DFT results

## C8H12N2O2 (space group P21/c)
r2SCAN+rVV10 results
elastic tensor component C46: 3.6 GPa